Computed values

At the HSE06 level, Mg on Ge's site in α-quartz GeO2 in P3121 (net spin 0 μB at charge 0 and 1 μB at charge -1, in a metastable form at charge 0) (remark: it has rearranged away from the named sites; a lower electronic state was found; one vibration describes it poorly; from an extrapolated curve; such barriers missed their lab check, and real ones can be far lower) shows a classical electron trapping barrier from configuration-coordinate potential energy curves, defect charge 0 before capture of 0.08 eV. According to r²SCAN with a full core hole, an O atom (neighbours Zn at 1.98 Å (which has 5 O), Zn at 1.99 Å (4 O), Zn at 2.04 Å (4 O), In at 2.05 Å (5 O)) in a-InGaZnO4 at a low density of 5.53 g/cm³ (quenched structure 8, no defects, broadening of 1 eV, energy axis shifted so the ZnO peak matches experiment) (remark: not checked against measurements; a learned potential made the glass) has an oxygen K-edge photoabsorption cross section at peak 1 of 4 of 0.94 Mb, a cross section at the 2nd of 4 maxima in the O K-edge NEXAFS of 0.89 Mb, an O K-edge XANES peak cross-section (peak 3 of 4) of 1.07 Mb and a cross section at the 4th of 4 maxima in the O K-edge XANES of 0.36 Mb. According to r2SCAN, MgZnO2 (Pmc21) with Nb on 12.5% of the Zn sites (2.6×10²¹ cm⁻³) (ordered alloy, periodic array of neutral dopants, at the undoped r2SCAN lattice, site symmetry m, no spin-orbit coupling) (remark: not checked against measurements; the host is distorted throughout the cell; another form is close in energy, and other methods may prefer it) has a mean energy of the minority-spin Nb d level in the conduction band above the valence band edge of 5.35 eV, a bottom of the minority-spin niobium d level in the conduction band above the valence band edge of 4.52 eV, an upper edge of the minority-spin niobium d level in the conduction band above the valence-band maximum of 5.97 eV, an occupation of the minority-spin Nb d state in the CB of 0.0 % and a percentage of the minority-spin Nb d level in the conduction band residing on the Nb atom of 65 %. According to r2SCAN, a substitutional O impurity at the Se site in S3SeZn4 in P-43m, #215 (ordered phase of the alloy) has a Q_Bader(O), q = 0 of -1.26 e. According to PBEsol ΔSCF on r²SCAN+rVV10 geometries, an F atom (bonded to Ti of the surface) of reacted SiMe3F (split into C3H9Si (on Si and Ti) and F (on Ti)) on clean C54-TiSi2(001) slab (adsorbed at a surface density of 0.64 × 10¹⁴ per cm²) (remark: not checked against measurements; the thin slab distorts; the surface is metastable, as it has a lower form; other products may be lower) has a core-level F 1s binding-energy shift (relative to F bonded to Si in gaseous SiMe3F, after adding the adsorbate-free surface's work function) of -4.12 eV. According to r2SCAN, a Sn–Ta defect pair (Sn_Hf–Ta_Hf) in monoclinic HfO2 (lowest-energy configuration for each charge state) (remark: not checked against measurements) has a minimum principal component of the elastic dipole tensor, charge state -1, Fermi level at the valence band maximum (positive for expansion) of 9.6 eV, a middle eigenvalue of the elastic dipole tensor, charge state -1, EF at the valence band maximum (positive for lattice expansion) of 13.5 eV and a largest principal elastic dipole component, q = -1, Fermi level referenced to and set at the VBM (positive sign for lattice dilation) of 16.2 eV. At the transition-state theory on rev-vdW-DF2//r²SCAN+rVV10 level, the reaction GaCl3(g) → GaCl2* + Cl* (dissociative adsorption; GaCl2 goes to the P atom and Cl to the In atom) at two bonded surface atoms (bare In and bare P) on clean InP(110) surface (surface supercell of 1.47 nm²) (remark: r2SCAN+rVV10 missed its lab check on barriers) shows a log10 of the rate constant in s⁻¹ from the adsorbed state at 400 °C of 7.2, a log10 of the rate constant in s⁻¹ from the adsorbed state at 550 °C of 8.2 and a log10 of the rate constant in s⁻¹ from the adsorbed state at 700 °C of 9.0. At the HSE06-D3(BJ) on r²SCAN+rVV10 geometries level, a bilayer of ZrSSe (S-Zr-Se from the bottom) on GaSe sliding from AbbA BaC to AbbA CbA stacking (stacking order: bottom → top, anions: uppercase, in-plane lattices: strained to match) (remark: not checked against measurements) shows a change in the electrostatic potential rise from the vacuum below to the vacuum above of 22.6 mV and a switchable P_2D (half the absolute change in vertical dipole per area) of 0.100 pC/m.